Calculated properties

We ran BEEF-vdW on the titanium nickel silicide TiNiSi₃ in Cmmm and found that its formation energy from the elements is -0.37 eV/atom.
We ran DFT (PBEsol) on intermetallic Au₄Ag₂Cd₃ in C2/m and found that its formation energy from the elements is -0.11 eV/atom.
We ran DFT (PBEsol) on the zirconium tungsten chromium nitride ZrW₂CrN₂ in P4mm and found that its formation energy from the elements is -0.71 eV/atom.
We ran PET-OMAD-S (machine-learned potential) on intermetallic Nb₁₀PdPt in C2/m and found that its formation energy from the elements is -0.17 eV/atom.
We ran RPA@r2SCAN on the vanadium cobalt germanide VCoGe in F-43m (remark: doubtful: it includes the strain energy of another functional's geometry) and found that its formation energy from the elements is -0.35 eV/atom.
When MgCu2SnS4 in I-42m is calculated with PET-OMAD-S (machine-learned potential), the formation energy from the elements is -0.63 eV/atom.
We ran r2SCAN+rVV10 on the zirconium niobium tungsten carbide ZrNb₂WC₄ in R3m and found that its formation energy from the elements is -0.60 eV/atom.
We ran DFT (LDA) on intermetallic Pt₇Co in I4/mmm (remark: not the ground state; doubtful: it includes the strain energy of another functional's geometry) and found that its formation energy from the elements is 0.00 eV/atom.